[r²SCAN] YSc2Cu9 (R-3m): real part of the dielectric function at 633 nm = -9.0, absorptive part ε2 of the complex permittivity for 633 nm light = 11
[r²SCAN] Sc4Rh2ZnGa (R-3m): real part of the dielectric function at 633 nm = -0.48, absorptive part ε2 of the complex permittivity for 633 nm light = 6.5
[r²SCAN] HfMnAl2 (P4/mmm): real part of the dielectric function at 633 nm = -1.4, absorptive part ε2 of the complex permittivity for 633 nm light = 19
[r²SCAN] BaIrAgIn2 (P4/mmm): real part of the dielectric function at 633 nm = 12, absorptive part ε2 of the complex permittivity for 633 nm light = 11
[r²SCAN] Zr2TaZn (P4/mmm): real part of the dielectric function at 633 nm = 2.4, absorptive part ε2 of the complex permittivity for 633 nm light = 16
[r²SCAN] NbWMo2 (Fm-3m): real part of the dielectric function at 633 nm = -3.0, absorptive part ε2 of the complex permittivity for 633 nm light = 22
[r²SCAN] LuMn2Si2 (I4/mmm): real part of the dielectric function at 633 nm = 3.2, absorptive part ε2 of the complex permittivity for 633 nm light = 18
[r²SCAN] V4AlSnC2 (P-6m2): real part of the dielectric function at 633 nm = 6.0, absorptive part ε2 of the complex permittivity for 633 nm light = 22